First-principles data

| crystal | system | method | remark | result |
|---|---|---|---|---|
| Nb(110) with 7.3×10¹⁴ F/cm² on its terrace | etch step *NbOF + *F → NbOF2(g) (the Nb is an adatom, and takes F from the terrace), 1.23 nm² cell | RPBE//r2SCAN+rVV10 | not checked against measurements; the open-shell product is less sure | energy to desorb the gaseous product 2.70 eV |
| α-In₂Se₃-type monolayer In₂S₂Se (S-In-S-In-Se, bottom to top) | the polar form is the one with its fourfold metal below, in a form that is polar, but stacked as AbBaC, on its own relaxed lattice | r2SCAN+rVV10 | not checked against measurements | ΔE relative to the polar phase 5.40 meV per 5-atom cell |